Calculated properties

Within r²SCAN+rVV10, monoclinic Ag2InGaTe2Se2 in C2, no. 5 is found to have a crystal density of 5.86 g/cm³, an energy above the convex hull of competing phases of 24 meV per atom and a cohesion energy of 3.20 eV atom⁻¹.
trigonal Ba4Nb2O9 in P321, no. 150 was studied in r²SCAN, where its volume per atom equals 17.3 Å^3/atom.